Simulation summary

## hexagonal Y4Sc5Zr2Rh9B16 (P6/mmm, No. 191), temperature: 1600
PET-MAD, by classical dynamics at 300 K results
linear thermal expansion at 300 K in dynamics under a universal potential: 8.8 10⁻⁶/K

## rhombohedral Be4AlO4N (R-3m, No. 166), temperature: 2400
PET-MAD, by classical dynamics at 300 K results
linear thermal expansion at 300 K in dynamics under a universal potential: 11.3 10⁻⁶/K

## rhombohedral MgVO2 (R-3m, No. 166), temperature: 1600
PET-OMat, by classical dynamics at 300 K results
linear thermal expansion at 300 K in dynamics under a universal potential: 15.7 10⁻⁶/K

## monoclinic La4Co5Ru (C2/m, No. 12), temperature: 1200
PET-OMat, by classical dynamics at 300 K results
linear thermal expansion at 300 K in dynamics under a universal potential: 14.3 10⁻⁶/K